Computed values

red lead (Pb₃O₄) [Pbam], (100) biaxial strain, ε = +1.5% by AK13 => mean high-frequency relative permittivity 5.362, mean long-wavelength refractive index 2.316; vs expt.: unstrained Pb3O4 (minium, P42/mbc): refractive index 2.4 (at 589 nm)
N₃Nb₄ [R3̄m] by DFT-HSE06 => enthalpy of formation -0.97 eV per atom
Ir2CoGa [P4/mmm] by DFT-PBEsol (remark: not the ground state) => enthalpy of formation -0.09 eV per atom
half-Heusler GeIrNb by TM => enthalpy of formation -0.59 eV per atom
HgSe₂Te₄Zn₅ [P3m1] by PET-OMAD-S (machine-learned potential) => bulk modulus K 50 GPa
chalcopyrite ZnSnAs2 [I-42d], -0.5% biaxial strain in the (001) plane by rSCAN => computed E_gap 0.30 eV; vs expt.: unstrained ZnSnAs2 (I-42d): band gap 0.67 eV
F₆PbTi [Fm3̄m], under uniaxial strain of +3% in the [001] direction, other dimensions fixed by DFT-PBEsol => elastic strain energy 6.376 meV atom⁻¹, uniaxial normal stress (compression negative) 3.079 GPa
damiaoite (In₂Pt), (111) biaxial strain, ε = -1.2% by DFT (LDA) => minimum optical phonon frequency ω_min at the Γ point (imaginary modes negative) 149.6 cm⁻¹
LiNaSbTl [R3m] by DFT-PBEsol (remark: doubtful: it relaxed to a cell whose proportions differ from the given one's by over 8%) => enthalpy of formation -0.29 eV per atom
RuRhInSn [F-43m] by DFT-r2SCAN => computed E_gap 0.00 eV
FO₃SeY [P2₁/m], -1.5% [100] uniaxial strain by evGW0@PBEsol => computed lowest direct bandgap 6.878 eV
HgPb₄SSe₄ [R3m] by MN15 => computed E_gap 2.36 eV